Task: estimate the BLYP result for Ag3CuNi2Sn2 (P-4m2) (+0.8% uniaxial strain along [100]).
Answer: density of electronic states g(E) within roughly 0.2 eV on either side of the Fermi level 0.444 states/eV per atom